Task: estimate the SCAN result for In<sub>7</sub>P<sub>5</sub>As<sub>2</sub> (No. 5) (ordering with C2 symmetry, 48% of pairs unlike).
Answer: mean electron mass 0.04 m_e